{"compound": "3R-NbS2", "space_group": "R3m", "system": "wavelength: 633, thickness: 10", "method": "r²SCAN", "CIELAB a*": 1, "b* value": -12, "metric chroma (C*)": 12, "flat-surface solar absorptance [%]": 69, "T_vis (daylight, 10 nm thick film) [%]": 68, "spectral bandwidth of optical hyperbolicity [eV]": 0.40}